An In atom (neighbours O at 1.97, 2.03, 2.08 and 2.22 Å; nearest metal Zn at 2.90 Å; 2.39 Å from the defect) at an O vacancy holding two H (charge +1; as two H on metals; the missing O was bonded to 2 In and 1 Ga; nearest metals Ga at 1.7 Å, In at 2.0 Å, In at 2.4 Å, Ga at 3.3 Å and Zn at 3.9 Å) in a-InGaZnO4 (low density, 4.75 g/cc) was studied in HSE06 on r²SCAN geometries (remark: a learned potential made the glass; the structure isn't a minimum in HSE06; this form is never the stable one in HSE06), where its spin-up minus spin-down s-electron count in the atomic PAW sphere equals -0.002 electrons, its p-orbital spin population in the atom's PAW sphere equals -0.003 electrons and its local d spin magnetization in the PAW sphere equals -0.001 electrons.